{"formula": "bare (-111) surface of monoclinic HfO2", "case": "reacted SiMe3(OH) (split into C3H9OSi (on Hf) and H (on O)), coverage 0.76 × 10¹⁴ cm⁻²", "xc": "r²SCAN on r²SCAN+rVV10 geometries", "remark": "other products may be lower", "shift of the vacuum level by the adsorbate (relative to the adsorbate-free surface) [eV]": -0.35}
{"formula": "α-cristobalite SiO2 (101) with silanol number α_OH = 4.9 nm⁻² (single silanols)", "case": "adsorbed product of the step O-Zr(C5H5)(NMe2)2* + O3 → O-Zr(NMe2)2(C5H5O3)* (earlier: ZrCp(NMe2)3 binds at O-H and loses NMe2 as HNMe2), coverage 0.61 × 10¹⁴ cm⁻²", "xc": "r²SCAN on r²SCAN+rVV10 geometries", "remark": "the product may have lower forms", "shift of the vacuum level by the adsorbate (relative to the adsorbate-free surface) [eV]": -0.69}